DFT results

Task: estimate the PBEsol result for rhombohedral InAlO3 in R32, rhombohedral (remark: doubtful).
Answer: hole conductivity effective mass (directional harmonic mean) 1.748 m₀

Q: What does PBE give for rhombohedral Na2Li2Ta3NbO12 in R3, rhombohedral?
A: The hole conductivity effective mass (directional harmonic mean) is 2.442 m₀.